First-principles data

harmonic transition-state theory on r2SCAN+rVV10//rev-vdW-DF2 predicts that the decomposition of surface-bound MoO₂Cl₂ to surface-bound MoO₂Cl and Cl on Mo(110) with 3.6 coadsorbed C₂H₅ per nm² (slab cell with a surface area of 1.12 nm²) (remark: the same calculation in rev-vdW-DF2 missed its lab check on clean surfaces' barriers; the layer rearranges into a higher form than its reference, and a lower one may exist; it may split as it lands; no saddle, and the path may rise further; may be too fast, as any rise to the separated fragments isn't counted) has a log10 of the rate constant of the forward reaction in s⁻¹ at 200 °C of 9.9, a log10 of the rate constant of the forward reaction in s⁻¹ at 300 °C of 10.5 and a log10 of the rate constant of the forward reaction in s⁻¹ at 400 °C of 10.8.